{"formula": "GeO6ReSr2", "sg": "Fm-3m", "xc": "DFT (r2SCAN)", "maximum magnetic moment on an individual atom [Bohr magnetons]": 1.39, "magnetisation μ0M [T]": 0.00, "ferromagnetic stabilization energy relative to the lowest competing magnetic order [meV per magnetic atom]": -55.5}
{"formula": "Fe3O5", "sg": "P-1", "xc": "r2SCAN+U", "remark": "the magnetic order is undecided", "maximum magnetic moment on an individual atom [Bohr magnetons]": 3.96, "magnetisation μ0M [T]": 0.14, "magnitude of the spin polarisation P at the Fermi energy [%]": 22, "ferromagnetic stabilization energy relative to the lowest competing magnetic order [meV per magnetic atom]": -157}
{"formula": "Fe5Pt3", "sg": "Cmmm", "xc": "DFT (r2SCAN)", "maximum magnetic moment on an individual atom [Bohr magnetons]": 3.21, "magnetisation μ0M [T]": 1.77, "magnitude of the spin polarisation P at the Fermi energy [%]": 51, "ferromagnetic stabilization energy relative to the lowest competing magnetic order [meV per magnetic atom]": 90}
{"formula": "AsScTh", "sg": "I4/mmm", "xc": "DFT (r2SCAN)", "maximum magnetic moment on an individual atom [Bohr magnetons]": 0.41, "magnetisation μ0M [T]": 0.00, "magnitude of the spin polarisation P at the Fermi energy [%]": 0.0, "ferromagnetic stabilization energy relative to the lowest competing magnetic order [meV per magnetic atom]": -7}
{"formula": "SrCuIO6", "sg": "P312", "xc": "r2SCAN+rVV10", "maximum magnetic moment on an individual atom [Bohr magnetons]": 1.02, "magnetisation μ0M [T]": 0.00, "ferromagnetic stabilization energy relative to the lowest competing magnetic order [meV per magnetic atom]": -1}
{"formula": "Ca2CrNbO6", "sg": "P21/c", "xc": "r2SCAN+U", "maximum magnetic moment on an individual atom [Bohr magnetons]": 2.35, "ferromagnetic stabilization energy relative to the lowest competing magnetic order [meV per magnetic atom]": -63}
{"formula": "Fe3Na5O8", "sg": "P4_32_12", "xc": "DFT (r2SCAN)", "maximum magnetic moment on an individual atom [Bohr magnetons]": 3.82, "magnetisation μ0M [T]": 0.00, "ferromagnetic stabilization energy relative to the lowest competing magnetic order [meV per magnetic atom]": -55}
{"formula": "FeNiP", "sg": "P-62m", "xc": "DFT (PBE)", "maximum magnetic moment on an individual atom [Bohr magnetons]": 1.57, "magnetisation μ0M [T]": 0.00, "magnitude of the spin polarisation P at the Fermi energy [%]": 0.0, "ferromagnetic stabilization energy relative to the lowest competing magnetic order [meV per magnetic atom]": -7}
{"formula": "BrCl2La2", "sg": "R3m", "xc": "HSEsol", "maximum magnetic moment on an individual atom [Bohr magnetons]": 0.07, "magnetisation μ0M [T]": 0.03}
{"formula": "Pb2VTcO6", "sg": "P4/mbm", "xc": "DFT (r2SCAN)", "maximum magnetic moment on an individual atom [Bohr magnetons]": 1.39, "magnetisation μ0M [T]": 0.00}
{"formula": "CoO2Rb", "sg": "Pna2_1", "xc": "r2SCAN+U", "maximum magnetic moment on an individual atom [Bohr magnetons]": 2.69, "magnetisation μ0M [T]": 0.00, "ferromagnetic stabilization energy relative to the lowest competing magnetic order [meV per magnetic atom]": -275}
{"formula": "Mn2O12S3", "sg": "R-3", "xc": "DFT (r2SCAN)", "maximum magnetic moment on an individual atom [Bohr magnetons]": 4.11, "magnetisation μ0M [T]": 0.00, "ferromagnetic stabilization energy relative to the lowest competing magnetic order [meV per magnetic atom]": -12.1}